h-BN (P63/mmc), N on B's site next to interstitial H, at the measured lattice, charge 0, spin 1/2, about Cs symmetry, nucleus: B with 3 N at 1.44 to 1.45 Å, 3.06 Å from the atom with the most spin, mean of 2 alike by HSE06 hybrid DFT (remark: in a test radical the isotropic part was over 25% off the all-electron value) → isotropic hyperfine parameter a for ¹¹B -0.09 MHz, ¹¹B anisotropic hyperfine constant b (A∥ = a + 2b) 0.72 MHz